First-principles data

When Mg_{Ge} in pyrite-type GeN2 (25% Mg) is calculated with LMBJ, the maximum site-projected spin moment is 0.251 μ_B.
We ran r2SCAN+SOC on neutral v_{Mo} (next to 1 Mo and 7 Nb) in Nb4Mo5 [P-3m1] (36-atom cell) and found that its DOS within ~0.4 eV of E_F is 0.610 states/eV per atom.
We ran rev-vdW-DF2 on neutral Sr_{Ca} (site 2 of 2) in SrCa2YSe4 [P2/m] (32-atom cell) and found that its DOS within ~0.4 eV of E_F is 0.268 states/eV per atom.
When a neutral N vacancy (site 1 of 3) in Zr5TiN6 [P-3m1] (36-atom cell) is calculated with mBEEF, the DOS within ~0.4 eV of E_F is 0.357 states/eV per atom.
We ran LDA on the (11-20) surface of CsYSnCl6 [P312] (10.8 Å film) and found that its electron affinity (EA) is 3.00 eV.
When V5Se2S2 [C2/m] is calculated with PBEsol, the atomic volume is 14.4 Å³ per atom.
We ran r2SCAN on the (100) surface of Au2AgIn [I-4m2] (6.1 Å film) and found that its electron work function is 4.47 eV.
We ran HISS on the (110) surface of NiCuAl2 [Fm-3m] (8.2 Å film) and found that its electron work function is 4.87 eV.